Computed values

Mg2MnPd3 (P-3m1, No. 164)
functional: SevenNet-l3i5 (machine-learned potential)
remark: not the ground state
bulk modulus K: 106 GPa

Li5CuO4 (C2/m, No. 12)
functional: SevenNet-0 (machine-learned potential)
bulk modulus K: 65 GPa

LaAu2Zn2 (I4/mmm, No. 139)
functional: PET-MAD-S 1.6 (machine-learned potential)
bulk modulus K: 90 GPa

BaAl2S4 (Cccm, No. 66)
functional: PBEsol
bulk modulus K: 36 GPa

TiTaNb2N4 (P4mm, No. 99)
functional: PET-OMat-S (machine-learned potential)
bulk modulus K: 292 GPa

CuAg3Sn2S4Se2 (P1, No. 1)
functional: PET-OMAD-S (machine-learned potential)
bulk modulus K: 57 GPa

CaPd3Au2 (P6/mmm, No. 191)
functional: PET-OMat-S (machine-learned potential)
bulk modulus K: 106 GPa

Pt2PdB (Cmcm, No. 63)
functional: PBEsol
bulk modulus K: 244 GPa

Hf3Fe2In (P4/mmm, No. 123)
functional: PET-OMat-S (machine-learned potential)
bulk modulus K: 116 GPa

CoPt3Ni3 (R3m, No. 160)
functional: PET-OMat-S (machine-learned potential)
bulk modulus K: 214 GPa

MgZrPtAg (F-43m, No. 216)
functional: SevenNet-0 (machine-learned potential)
bulk modulus K: 122 GPa

Pb4SnTe5 (Immm, No. 71)
functional: PBEsol
bulk modulus K: 45 GPa

MgLaPd4In2 (R-3m, No. 166)
functional: PET-OMAD-S (machine-learned potential)
bulk modulus K: 92 GPa

ZnCu (Fd-3m, No. 227)
functional: r²SCAN
bulk modulus K: 132 GPa
lab value: ZnCu (phase not stated): bulk modulus = 116.2 GPa (293 K, cubic, from single-crystal elastic constants)

WTi3Mo2C6 (C2/m)
functional: SevenNet-0 (machine-learned potential)
bulk modulus K: 286 GPa

Zr3Ti3Ta2N2 (Fmmm)
functional: SevenNet-l3i5 (machine-learned potential)
bulk modulus K: 134 GPa

BaAu3Bi3 (P63/m)
functional: PET-MAD-S 1.6 (machine-learned potential)
bulk modulus K: 43 GPa

FeNi5 (Cmmm, No. 65)
functional: MACE-MPA-0 (machine-learned potential)
bulk modulus K: 205 GPa

Be3HgTe3S (R3m, No. 160)
functional: MACE-MPA-0 (machine-learned potential)
bulk modulus K: 60 GPa

KNaLiRhH6 (F-43m, No. 216)
functional: LDA
bulk modulus K: 41 GPa

Fr3Cu2AgSb2 (C2/m, No. 12)
functional: HSE06
bulk modulus K: 16 GPa

SrPdP (P-6m2, No. 187)
functional: SevenNet-0 (machine-learned potential)
bulk modulus K: 73 GPa

CsRb2Ag3P2 (R-3m, No. 166)
functional: PBEsol
bulk modulus K: 26 GPa

SnTe2 (P4_2/nmc, No. 137)
functional: rVV10
remark: doubtful: it relaxed to a cell whose proportions differ from the given one's by over 8%
bulk modulus K: 29 GPa

PdCu19 (P4/mmm, No. 123)
functional: PBEsol
bulk modulus K: 171 GPa

YGeS (I4/mmm, No. 139)
functional: PET-OMat-S (machine-learned potential)
bulk modulus K: 73 GPa

Ca2CdI6 (C2/m)
functional: rVV10
bulk modulus K: 17 GPa

Ti2Ni2AlBi (I-42d, No. 122)
functional: MACE-MPA-0 (machine-learned potential)
bulk modulus K: 108 GPa

BaSr2In3 (P4/mmm)
functional: PBEsol
bulk modulus K: 30 GPa

CdBe3Te4 (I-42m, No. 121)
functional: PBEsol
bulk modulus K: 55 GPa

ordered LaSe0.8S0.2 (I4/mmm, No. 139)
functional: PET-OMAD-S (machine-learned potential)
bulk modulus K: 80 GPa

AlInSi2S6 (P312, No. 149)
functional: PET-OMAD-S+D3(BJ) (machine-learned potential)
bulk modulus K: 36 GPa